DFT results

Compound	Space group	System	Functional	Result
orthorhombic BiAgI4	Imma	-	PBE	mean atomic volume 42 Å³ per atom
HfZrNbN3	I4mm	+1% biaxial strain in the (001) plane	PET-MAD-S 1.6 (machine-learned potential)	strain energy per atom 4.086 meV/atom; half-trace of the in-plane stress tensor (compression negative) 5.450 GPa
orthorhombic AlGa2In2Sb5	Imm2	+3% (001) biaxial strain, out-of-plane dimension fixed	PBE+D3(BJ)	computed band gap Eg 0.0 eV
MgCo4O5	I-4	-	MACE-MPA-0 (machine-learned potential)	mean atomic volume 12 Å³ per atom